First-principles data

| compound | symmetry | theory | high-frequency relative permittivity | lowest Γ-point optical vibrational wavenumber [cm⁻¹] | highest Γ-point phonon frequency including LO–TO splitting [cm⁻¹] | average frequency of the IR-active modes [cm⁻¹] |
|---|---|---|---|---|---|---|
| BaZnO$_{2}$ (barium zincate) | P3$_{1}$21, No. 152 | r2SCAN | 3.88 | 76 | 629 | 179 |